DFT results

1. gas-phase ion-pair formation e⁻ + BH2Et → BHEt⁺ + H⁻ + e⁻: CCSD(T)//ωB97X-D3(BJ) (remark: not checked against measurements) 0 K thermochemical threshold energy 10.57 eV
2. H⁺ fragment ion production via e⁻ + FeH(CO)2 → Fe(CO)2 + H⁺ + 2e⁻ in the gas phase: B2GP-PLYP-D3(BJ)//ωB97X-D3(BJ) (remark: not checked against measurements; the double hybrid and the other functionals disagree; a ground state's spin is unsure; spin-contaminated) 0 K thermochemical threshold energy 15.18 eV
3. H-loss channel forming SnH2(NH2)⁻ in DEA to gaseous SnH3(NH2): CCSD(T)//ωB97X-D3(BJ) (remark: not checked against measurements) 0 K thermochemical threshold energy 1.30 eV
4. the gas-phase dissociative ionization e⁻ + Cu(OiPr) → Cu⁺ + OiPr + 2 e⁻: ωB97M-V//ωB97X-D3(BJ) (remark: not checked against measurements) 0 K thermochemical threshold energy 10.33 eV
5. the gas-phase ion-pair formation e⁻ + RhH(PF3)2 → RhH(PF3)⁺ + PF3⁻ + e⁻: ωB97M-V//ωB97X-D3(BJ) (remark: not checked against measurements) 0 K thermochemical threshold energy 9.70 eV
6. the gas-phase dissociative electron attachment e⁻ + SiBr(OMe)2 → SiBr(OMe) + OCH3⁻: r2SCAN-D4//ωB97X-D3(BJ) (remark: not checked against measurements) 0 K thermochemical threshold energy 1.55 eV
7. gas-phase dissociative ionization e⁻ + Sn(iPr)(NMe2)3 → Sn(iPr)(NMe2)2 + NMe2⁺ + 2 e⁻: B2GP-PLYP-D3(BJ)//ωB97X-D3(BJ) (remark: not checked against measurements; a ground state's spin is unsure; the ion is taken intact, though it has a lower isomer) 0 K thermochemical threshold energy 11.34 eV
8. production of OH⁻ plus SO2(OH) by dissociative attachment of a free electron to vapor-phase H2SO4, parent molecule: sulfuric acid: CCSD(T)//ωB97X-D3(BJ) (remark: not checked against measurements) 0 K thermochemical threshold energy 2.12 eV
9. the gas-phase dissociative ionization e⁻ + SiMe3(NH2) → SiMe3 + NH2⁺ + 2 e⁻: r2SCAN-D4//ωB97X-D3(BJ) (remark: not checked against measurements) 0 K thermochemical threshold energy 15.42 eV
10. gas-phase ion-pair formation e⁻ + HfEtCl2 → HfCl2⁻ + C2H5⁺ + e⁻: CCSD(T)//ωB97X-D3(BJ) (remark: not checked against measurements) 0 K thermochemical threshold energy 9.57 eV
11. electron-impact ion-pair formation from gas-phase CHBrI2 giving CHBrI⁺ and I⁻: ωB97M-V//ωB97X-D3(BJ) (remark: not checked against measurements) 0 K thermochemical threshold energy 6.86 eV
12. gas-phase dissociative electron attachment e⁻ + SiH(OEt)3 → Si(OEt)3⁻ + H: ωB97M-V//ωB97X-D3(BJ) (remark: not checked against measurements) 0 K thermochemical threshold energy 2.59 eV
13. gas-phase dissociative ionization e⁻ + GaMe(NMe2) → GaMe⁺ + NMe2 + 2 e⁻: ωB97M-V//ωB97X-D3(BJ) (remark: not checked against measurements) 0 K thermochemical threshold energy 9.28 eV
14. loss of Cl⁻ from SnOCl2 on gas-phase electron attachment to leave neutral SnOCl: ωB97M-V//ωB97X-D3(BJ) (remark: not checked against measurements) 0 K thermochemical threshold energy -0.86 eV
15. GeF2(OH)⁻ + OH channel of dissociative attachment to GeF2(OH)2 in the gas phase: B2GP-PLYP-D3(BJ)//ωB97X-D3(BJ) (remark: not checked against measurements) 0 K thermochemical threshold energy 1.15 eV
16. process AlH(g) + e⁻ → Al⁺(g) + H(g) + 2e⁻: ωB97M-V//ωB97X-D3(BJ) (remark: not checked against measurements) 0 K thermochemical threshold energy 8.77 eV